Computed values

Crystal	Functional	Calculated band gap E_g [eV]	measured
chalcopyrite cadmium silicon diarsenide	HSE06	1.51	band gap 1.6 eV